Task: estimate the ωB97M-V/SMD//B3LYP-D4 result for the reaction of HF with AlF2(H2O)–OAl(OH)2(H2O) (model compound for Al2O3) that cleaves the Al–O linkage in aqueous solution (microsolvated by 3 extra waters, 1 mol/L etchant, metal binds the entering ligand first) (remark: this method missed its lab check; includes the metal's uptake of water; the metal may hold too few waters; forms with a further bridge, which can be much lower, were left out).
Answer: relative electronic energy of the pre-reactive complex (separated reactants set to zero) -108.4 kJ mol⁻¹, TS1 electronic energy relative to the free reactants (Al-F bond forms) -82.1 kJ mol⁻¹, electronic energy, with respect to the isolated reactants, of the intermediate with the bond unbroken and a new group other than H2O bound to the metal centre -144.5 kJ mol⁻¹, electronic energy of the aluminum–oxygen bond cleavage transition state (TS2) referenced to the infinitely separated reactants -96.1 kJ mol⁻¹ and ΔE_el(separated reactants → product complex) -123.7 kJ mol⁻¹

Task: estimate the ωB97M-V/SMD//B3LYP-D4 result for the aqueous cleavage of the Ge-Ge bond of Ge(OH)2-Ge on an edge of a ten-atom cage cut from germanium and capped with H, as on a (100) face (a cluster model of germanium) by OH⁻ (3 additional explicit water molecules, 1 M etchant, associative mechanism) (remark: this method missed its lab check).
Answer: relative electronic energy of the pre-reactive complex (separated reactants set to zero) -65.3 kJ mol⁻¹, TS1 electronic energy relative to the free reactants (Ge-O bond forms) -35.2 kJ mol⁻¹, electronic energy of INT1 (adduct) relative to the isolated reactants -56.5 kJ mol⁻¹, ΔE_el(TS2, Ge–Ge cleavage) vs. separated reactants -22.5 kJ mol⁻¹, electronic energy of IM2 (bond cleaved, new group attached to the centre) with respect to the isolated reactants -42.7 kJ mol⁻¹ and ΔE_el of the H-transfer transition state TS3 vs. separated reactants 14.5 kJ mol⁻¹

Task: estimate the ωB97M-V/SMD//B3LYP-D4 result for the aqueous oxidation of the Ge-H bond of Ge(SiH3)3-H (a cluster model of SiGe) by H2O2 with HF (3 further explicit waters, etchant at 1 mol/L, its parts already together, one-step oxidation) (remark: this method missed its lab check).
Answer: relative electronic energy of the pre-reactive complex (separated reactants set to zero) -23.0 kJ mol⁻¹ and ΔE_el(separated reactants → product complex) -383.5 kJ mol⁻¹

Q: What does ωB97M-V/SMD//B3LYP-D4 give for Si–O bond cleavage by aqueous H2F3⁻ in the low-k organosilicate cluster model Si(CH3)2(OH)-OSi(OH)3 (3 additional explicit water molecules, 1 M etchant, associative mechanism) (remark: this method missed its lab check)?
A: The relative electronic energy of the pre-reactive complex (separated reactants set to zero) is -75.2 kJ mol⁻¹, the E_el(TS1) − E_el(separated reactants) for Si–F bond formation with H transfer is -8.5 kJ mol⁻¹, the electronic energy of the adduct intermediate relative to the separated reactants is -18.1 kJ mol⁻¹, the electronic energy of the silicon–oxygen bond cleavage transition state (TS2) referenced to the infinitely separated reactants is -17.4 kJ mol⁻¹ and the ΔE_el(separated reactants → product complex) is -79.0 kJ mol⁻¹.

Q: What does ωB97M-V/SMD//B3LYP-D4 give for the breaking of the Si-N bond by OH⁻(aq) in SiN_x modeled as the cluster SiF3-N(SiH3)2 (1 explicit waters beyond the reactants, c(etchant) = 1 mol/L, associative) (remark: this method missed its lab check; with so few waters the separated reactants lie too high, so the etchant seems too reactive)?
A: The relative electronic energy of the pre-reactive complex (separated reactants set to zero) is -17.1 kJ mol⁻¹, the electronic energy of the adduct intermediate relative to the separated reactants is -175.0 kJ mol⁻¹, the electronic energy of transition state 2, where the silicon–nitrogen bond breaks and 2 hydrogen transfers occur, relative to infinitely separated reactants is -73.9 kJ mol⁻¹ and the ΔE_el(separated reactants → product complex) is -187.2 kJ mol⁻¹.

Task: estimate the ωB97M-V/SMD//B3LYP-D4 result for the reaction of HCl with Cd(OH)(H2O)2–SeH (model compound for CdSe) that cleaves the Cd–Se linkage in aqueous solution (explicit solvation by 3 extra waters, 1 molar etchant in preassociated form, bond from metal to entering group formed first) (remark: this method missed its lab check; includes the metal's uptake of water; the metal may hold too few waters).
Answer: relative electronic energy of the pre-reactive complex (separated reactants set to zero) -149.1 kJ mol⁻¹, first transition-state electronic energy relative to the reactant asymptote (Cd–Cl formation, Cd–O scission) -135.5 kJ mol⁻¹, electronic energy, with respect to the isolated reactants, of the intermediate with the bond unbroken and a new group other than H2O bound to the metal centre -166.3 kJ mol⁻¹, electronic energy of the cadmium–selenium bond cleavage transition state (TS2) referenced to the infinitely separated reactants -110.4 kJ mol⁻¹ and ΔE_el(separated reactants → product complex) -113.7 kJ mol⁻¹

Task: estimate the ωB97M-V/SMD//B3LYP-D4 result for the aqueous cleavage of the B-O bond of B(OH)F-OSi(OH)3 (a cluster model of borosilicate glass) by HO2⁻ (keeping its O-O bond) (3 additional explicit water molecules, 1 M etchant, associative mechanism) (remark: this method missed its lab check).
Answer: relative electronic energy of the pre-reactive complex (separated reactants set to zero) -88.6 kJ mol⁻¹, E_el(TS1) − E_el(separated reactants) for B–O bond formation with H transfer -78.0 kJ mol⁻¹, electronic energy of the adduct intermediate relative to the separated reactants -151.6 kJ mol⁻¹, electronic energy of the boron–oxygen bond cleavage transition state (TS2) referenced to the infinitely separated reactants -56.7 kJ mol⁻¹ and ΔE_el(separated reactants → product complex) -129.9 kJ mol⁻¹

Q: What does ωB97M-V/SMD//B3LYP-D4 give for the Si–O bond-breaking reaction of the OH⁻ anion with the zirconium silicate cluster SiF3-OZr(OH)3 in water (3 additional explicit water molecules, 1 M etchant, associative mechanism) (remark: this method missed its lab check; includes the metal's uptake of water; the metal may hold too few waters; forms with a further bridge, which can be much lower, were left out)?
A: The relative electronic energy of the pre-reactive complex (separated reactants set to zero) is -162.2 kJ mol⁻¹, the E_el(TS1) − E_el(separated reactants) for Si–O bond formation with H transfer is -144.7 kJ mol⁻¹, the electronic energy of INT1 (adduct) relative to the isolated reactants is -188.9 kJ mol⁻¹, the ΔE(TS2, 2 H transfers) relative to separated reactants is -135.5 kJ mol⁻¹, the ΔE_elec of INT2 (adduct) vs. separated reactants is -173.3 kJ mol⁻¹ and the TS3 ΔE_el vs. isolated reactants (Si-O forming, H transfer) is -146.9 kJ mol⁻¹.